Computed values

GaScY₂N₄ [No. 8]
functional: GGA-PBEsol
volume per atom: 12.6 Å³ per atom

AlSc₂N₃ [No. 164]
functional: LDA
volume per atom: 10.0 Å³ per atom

Co₃TaTi₂ [No. 123]
functional: SevenNet-l3i5 (machine-learned potential)
volume per atom: 13.5 Å³ per atom

Hg2STe [P-4m2], -0.5% biaxial strain in the (001) plane
functional: Stillinger-Weber (force field)
volume per atom: 29.0 Å³ per atom

NbTaO₅ [No. 12], C2/m order with 0% unlike pairs
functional: GGA-PBE
volume per atom: 18.4 Å³ per atom

GaInZnTe₄ [No. 5]
functional: WC
volume per atom: 30.8 Å³ per atom

ZrSi₂O₆ [No. 21], +2.4% biaxial strain in the (001) plane
functional: rigid-ion Morse (force field)
volume per atom: 17.9 Å³ per atom

SrCaMn2Bi4 [P4mm]
functional: SevenNet-0 (machine-learned potential)
remark: not the ground state
volume per atom: 29.0 Å³ per atom